hydroxylated monoclinic HfO2(-111), with 2.3 terminal OH and 2.3 bridging OH per nm², Hf atom (in Br3Hf; bonded to 3 Br, and to 3 O of the surface) of reacted HfBr4 (split into Br3Hf (on Hf and O) and Br (on Hf)), coverage 0.76 per nm² by PBEsol ΔSCF on r²SCAN+rVV10 geometries (remark: not checked against measurements; other products may be lower; less sure for a transition metal in a compound) → Hf 4f7/2 BE shift from Hf with 4 bonded Br neighbors in HfBr4 vapor -1.75 eV
W2 cluster adsorbed on clean TiN(100), lowest-energy structure found, unreacted with the surface by DFT (PBEsol) (remark: the same calculation in r2SCAN+rVV10 missed its lab check) → island binding energy per atom with respect to well-separated adatoms (> 0 if bound) 1.55 eV, single-atom removal energy, referenced to an isolated adatom on the surface 3.10 eV, E_form per atom (vs. bulk metal) 3.55 eV, Eb = (E_slab + n E_atom − E_cluster/slab)/n 5.60 eV
elementary step SiI4* + * → SiI3* + I* on CoSi2(111) with Si termination by optB88-vdW//rev-vdW-DF2 (remark: not checked against measurements) → reaction energy E_rxn, non-interacting separate adsorbates -1.31 eV
A-La2O3, vacancy–H complex (V_{La}–H_{i}), most stable geometry for each charge state by HSE06 hybrid DFT (remark: the pair may not be bound; not checked against measurements) → lowest principal elastic dipole moment at charge -4 and EF = Ev (positive sign: defect expands the lattice) 10.3 eV, intermediate principal value of the force dipole tensor (elastic dipole, positive for dilation of the crystal) in the -4 charge state, EF at the valence band top 20.5 eV, P_max(q = -4, EF = E_VBM), largest eigenvalue of the elastic dipole tensor (positive = expansion) 20.8 eV
isolated Ru adatom on a monolayer of Ni grown pseudomorphically on Ru(0001) by DFT (PBEsol) (remark: not checked against measurements; the adatom is metastable, as it's lower once it enters or rearranges the surface; it may sink or react before it hops; it's partly embedded in the top layer; the added element's arrangement is assumed) → minimum activation energy for surface diffusion by hopping 0.691 eV, E_exch, barrier for swapping with a top-layer atom 0.104 eV
α-cristobalite SiO2(101) with 4.9 single silanols per nm², reaction O-Hf(C5H5)(NMe2)2* + H → O-Hf(C5H5)(NMe2)* + HNMe2 (ligand's removal by a hydrogen atom; following O-H* + HfCp(NMe2)3 → O-Hf(C5H5)(NMe2)2* + HNMe2; the grafted Hf is bonded to one O of the surface), 1.63 nm² cell by r²SCAN+rVV10 → zero-point vibrational energy (ZPVE) correction to the TS energy, relative to the separated reactants 0.14 eV
clean (110) facet of W, tricarbonyl(cycloheptatriene)molybdenum adsorbed on a full inhibitor layer of acetylacetone (enol) (bound by Hacac → C5H7O2* + ½ H2; 2.7 per nm²), slab cell with a surface area of 1.48 nm² by r²SCAN+rVV10 (remark: not checked against measurements) → adsorption energy of the intact molecule, negative when bound -0.66 eV
non-crystalline Ga2O3, Ga atom (bonded to 4 O; 3.21 Å from the defect) at an O vacancy holding one H (charge -1; as H on metal; the missing O was bonded to 3 Ga; nearest metals Ga at 1.6 Å, Ga at 1.9 Å, Ga at 2.4 Å, Ga at 3.2 Å and Ga at 3.5 Å) by r2SCAN meta-GGA (remark: such values missed their lab check; a learned potential made the glass; metals trap two of the electrons, and in HSE06 such forms are almost never as stable as charge +1) → nuclear quadrupole coupling constant C_Q of ⁷¹Ga 10.5 MHz, EFG asymmetry parameter η 0.71
HfZrO4 (Pc), Si on Hf's site, polar orthorhombic phase, Hf and Zr in alternate (001) planes, charge 0, atom: O with 1 Si at 1.62 Å, 1 Hf at 2.28 Å and 1 Zr at 2.30 Å, 1.6 Å from the defect by r²SCAN ΔSCF (remark: such values missed their lab check) → oxygen 1s core-electron binding energy minus its value at the same site in the defect-free lattice 1.19 eV, O 1s XPS chemical shift vs. the mean of all oxygen sites in the defect-free crystal 0.97 eV, O 1s initial-state CLS vs. the equivalent site in defect-free bulk 0.71 eV, final-state term of the O 1s CLS (referenced to the equivalent site in the defect-free bulk) 0.48 eV
orthorhombic LuSi (Cmcm), Si on the Lu site (SiLu) by r2SCAN meta-GGA → defect relaxation volume (96-site supercell) -0.1 Å^3, net atomic charge of antisite Si from Bader analysis -0.53 e
CH3CH2CHCH* ⟶ CH3CHCHCH* + H* at the Si-terminated (011) facet of PtSi (lattice constants b < a < c) by harmonic transition-state theory on RPBE//rev-vdW-DF2 → log10 kf(200 °C) in s⁻¹ 4.4, log10 kf(300 °C) in s⁻¹ 5.8, log10 kf(400 °C) in s⁻¹ 6.7, lg(k_rev/s⁻¹) at 300 °C, site-normalised, unit coverages 1.9
amorphous Ga-Zn mixed oxide with a molar Ga-to-Zn ratio of 1:2, Ga atom (bonded to 4 O; 3.57 Å from the defect) at interstitial H (charge -1; as H on metal; nearest metals Zn at 1.6 Å, Zn at 1.7 Å, Zn at 2.9 Å, Ga at 3.0 Å and Zn at 3.2 Å) by r2SCAN meta-GGA (remark: not checked against measurements; a learned potential made the glass; usually not the lowest form at this charge; without the cell's charged background, about 0.2 eV higher per unit of positive charge; with the core hole its sign may differ) → Ga 1s binding energy shift in the initial-state approximation, relative to the Ga mean in the pristine film -0.06 eV, initial-state chemical shift of the Ga 1s XPS binding energy from the same atom's defect-free value 0.06 eV
Hf(NEtMe)4 adsorbed on fluorinated monoclinic ZrO2(-111), with 18.0 F per nm², coverage 0.75 × 10¹⁴ cm⁻², molecular state by RPBE-D3//r²SCAN+rVV10 (remark: not checked against measurements; partly dissociated, with a bond stretched by over 18%; the surface is metastable, as it has a lower form; a bond of the surface opens) → energy of adsorption, negative when adsorption is favorable -1.69 eV
interstitial N2 in amorphous In-Zn-O (In:Zn = 2:1), at a site beside a void where it rests at charge 0 as an N2 molecule, with N bonded to Zn at 2.35 Å, and N bonded to Zn at 2.23 Å, Fermi level at the conduction band minimum, against N2 gas by HSE06 (relaxed in HSE06) (remark: a learned potential made the glass; not checked against measurements; without dispersion; one site in one model) → ΔEf (charge 0) 1.56 eV
fourth transition state in the aqueous cleavage of the Si-N bond of Si(NH2)2-NH in the ring Si(NH2)2NH(SiH2NH) (a cluster model of silicon nitride) by acid hydrolysis with H3O⁺, 3 further explicit waters, etchant at 1 mol/L, associative path; at this point: 2 H transfers by ωB97M-V/SMD//B3LYP-D4 → Si-N WBO (bond to leaving group) 0.51, IAO atomic charge at the Si centre 1.75 e, q_IAO(leaving N) -1.05 e
single adatom of Hf on a one-layer-thick MoS2 sheet by r²SCAN+rVV10 (remark: this method missed its lab check on metal adatoms; the adatom is metastable, as it's lower once it enters or rearranges the surface) → adsorption energy referenced to the isolated gas-phase atom (negative if bound) -2.996 eV